Computed values

Sn_4 cluster supported on a MoTe2 monolayer, lowest-lying isomer found, unreacted with the support; HSE06+D3(BJ)//r²SCAN+rVV10 (remark: the same calculation in r2SCAN+rVV10 missed its lab check); −E_form per atom of the adsorbed cluster, relative to isolated adatoms (positive = stable) 1.28 eV; average energy per atom needed to remove all atoms of the cluster from the surface to vacuum as free atoms 2.72 eV; energy to split into supported clusters of 2 and 2 atoms 1.90 eV